DFT results

1. LiSrP in P-6m2: r²SCAN average volume per atom 22.5 Å³ per atom